DFT results

## amorphous In-Ga-Zn oxide (In:Ga:Zn = 3:1:1), In atom (neighbours O at 2.05, 2.12, 2.18 and 2.19 Å; H at 1.72 Å; nearest metal In at 3.02 Å; 1.72 Å from the defect) at an O vacancy with one H 2.4 Å away (charge 0; as H on metal; the missing O was bonded to 3 In and 1 Ga; the metals nearest to the vacant site are Ga at 1.6 Å, In at 2.3 Å, In at 2.5 Å, In at 3.6 Å and Ga at 3.8 Å)
LAK on r2SCAN geometries results
remark: a learned potential made the glass; it may ionize in a larger cell; this form is never the stable one in HSE06
atomic s spin population ρs in the PAW sphere: -0.006 electrons
spin-up minus spin-down p occupancy of the atom's PAW sphere: 0.000 electrons
net spin of d character in the atom's projector augmented-wave sphere: 0.008 electrons

## (111) surface of iridium with 25% of its fcc hollows occupied by oxygen in a 2×2 superstructure, C atom (bonded to 2 H and 2 C) of intact adsorbed CpH, surface concentration Γ = 0.98 nm⁻²
PBEsol ΔSCF on r2SCAN+rVV10 geometries results
remark: not checked against measurements; a bond of the surface opens
core-level C 1s binding-energy shift (relative to C bonded to 2 H and 2 C in gaseous CpH, after adding the adsorbate-free surface's work function): -1.08 eV

## gallium monoarsenide (GaAs) in F4̄3m, titanium replacing gallium at the arsenic core of the Lomer edge dislocation, Burgers vector 1/2⟨110⟩, line along ⟨110⟩, glide plane (001), core structure: 5/7 ring, one defect per 16.0 Å of line
r2SCAN meta-GGA results
remark: not checked against measurements; the crystal between the cell's cores is strongly sheared
ε(+1/0) − E_VBM in the bulk: 0.37 eV

## amorphous mixed oxide of indium, gallium and zinc in the atomic proportions 2:3:1, In atom (bonded to 5 O and 1 H; to 6 O without the defect; 2.31 Å from the defect) at an O vacancy holding one H (charge +1; as H on metal; the missing O was bonded to 2 In and 2 Ga; nearest metals Ga at 1.9 Å, In at 2.3 Å, Ga at 2.5 Å, In at 2.8 Å and Ga at 3.6 Å)
LAK on r2SCAN geometries results
remark: such values missed their lab check, which had only other elements; a learned potential made the glass; the sign means little, as η is near 1
C_Q(¹¹⁵In): 168 MHz

## VSi2 in P6222, interstitial H next to a vacancy of V
r2SCAN meta-GGA results
remark: not checked against measurements
relative formation energy of H (most stable site = 0) under extreme V-rich conditions, at which a native defect forms at no energy cost: 3.05 eV
relative formation energy of H (most stable site = 0) under extreme Si-rich conditions, at which a native defect forms at no energy cost: 0.00 eV
defect formation energy relative to the lowest-energy H site, with chemical potentials halfway between their extremes: 1.29 eV

## amorphous Si₂N₂O with surface concentrations [NH₂] = 1.7 nm⁻², [OH] = 3.4 nm⁻² and [NH] = 3.4 nm⁻², etch step (*N)(*O)2SiF + HF(g) + H2O(g) → (*N)(*O)SiF2 + *OH + H2O(g) (HF breaking the Si-O back bond, with H2O as the proton's relay), reacting Si with initial Si–F 1.59 Å, Si–O 1.62 and 1.62 Å and Si–N 1.70 Å, 1.62 Å bond cleaved, 1.18 nm² supercell
r2SCAN+rVV10 results
remark: one patch of a glass that a learned potential made; one site of one small amorphous model; the surface is metastable, as it has a lower form
zero-point contribution to the activation barrier measured from the adsorbed reactant: -0.06 eV
ΔZPE (separated reactants → TS): 0.12 eV
zero-point vibrational energy (ZPVE) correction to the coadsorption energy of the two unreacted molecules: 0.18 eV

## bare GaN(10-10), surface N atom (bonded to 3 Ga, and to N of the adsorbate; 0.1 Å below the adsorbate-free surface's top heavy atom) beside intact adsorbed N2O, coverage 1.01 per nm²
PBEsol ΔSCF on r2SCAN+rVV10 geometries results
remark: its lab check passed, but had no case like this
N 1s core ionization energy (relative to the vacuum level of the surface with no adsorbate, calibrated using one experimental peak): 403.17 eV
binding energy offset of the nitrogen 1s photoemission peak from the substrate's own peak: 1.09 eV

## hafnium(IV) silicate (HfSiO₄) in I4₁/amd, N(O)-Si(Hf), q = -2, S = 1/2, approximately C1 symmetry
r2SCAN on HSE06 geometries results
total hafnium spin population: 0.01 electrons
total nitrogen spin population: 0.06 electrons
total oxygen spin population: 0.28 electrons
total silicon spin population: 0.65 electrons

## In-Zn-O in the amorphous phase (In:Zn at. ratio 1:1), O atom (neighbours Zn at 1.93 Å (which has 3 O), In at 2.19 Å (6 O), In at 2.20 Å (6 O), In at 2.32 Å (5 O); 2.56 Å from the defect) at an O vacancy (charge +2; the missing O was bonded to 2 In and 2 Zn; nearest metals Zn at 2.4 Å, In at 2.5 Å, Zn at 2.7 Å, In at 2.8 Å and Zn at 2.9 Å), 1 eV broadening, energies calibrated against the measured ZnO peak
r2SCAN with half a core hole results
remark: not checked against measurements; a learned potential made the glass
σ_peak (O K-edge absorption, 1st of 3 peaks): 1.09 Mb
O K-edge XAS peak cross-section (peak 2 of 3): 0.74 Mb
O K-edge XAS peak height (absolute cross section, 3rd of 3 peaks): 0.79 Mb

## Ga/P co-substituted rutile TiO₂ (1 Ga and 1 P per 16 f.u., each replacing one Ti), stress-free P1 cell, most stable atomic arrangement found, axes from the ideal rutile unit cell (a ≤ b)
DFT-LDA results
remark: not checked against measurements; the rutile cell can't hold a distortion that may lower it; the cell is polar, so this may be a frozen ferroelectric's response; undoped rutile TiO2 comes out much too soft; includes local shifts around the defects
formal-charge ionic polarization: 15.6 μC cm⁻²

## alpha-cristobalite SiO₂ (101) surface carrying 4.9 × 10¹⁴ single silanols/cm², band of the N-C stretch of CH3 bonded to N (one mode per cell) at the reacting site after the step O-HfCl3* + MeNH2 → O-HfCl2(NHMe)* + HCl (earlier: HfCl4 binds at O-H and loses Cl as HCl), lateral cell size 1.6 nm²
rev-vdW-DF2 results
remark: the product may have lower forms
mean internuclear distance r of the bonds taking part in the stretch: 1.476 Å

## calcium difluoride (CaF₂) in Fm3̄m, O(F)-O(F), charge +2, Cs but nearly C2v symmetry, atom: one of the defect's two O, with 1 O and 2 Ca as neighbours
r2SCAN meta-GGA results
ωE (stiffest axis, all other atoms clamped): 1069 1/cm
Einstein wavenumber along the intermediate principal axis (all other atoms fixed): 345 1/cm
Einstein wavenumber along the softest principal axis (all other atoms fixed): 116 1/cm